* HgCdSSe (P6<sub>3</sub>mc): LMBJ effective mass of electrons 0.13 m_e
* Li<sub>2</sub>O (P4<sub>2</sub>/mnm), +1.5% uniaxial strain along [100]: DFT (PBEsol) c-axis length 3.061 Å, theoretical density 1.765 g/cc, average nearest-neighbor distance 1.890 Å, shortest O–neighbor distance in the first coordination shell 1.890 Å, longest O–neighbour distance in the first coordination sphere 1.909 Å, avg. transverse strain ε<sub>T</sub> -0.727 %; vs experiment: unstrained Li2O (cubic, Fm-3m): density 2.02 g/cm³ (298 K)
* Sr2CdO3 (Immm): DFT-LDA E<sub>form</sub> -2.48 eV atom⁻¹
* In<sub>2</sub>GeS (R-3m): PET-MAD-S 1.6 (machine-learned potential) compression modulus 60 GPa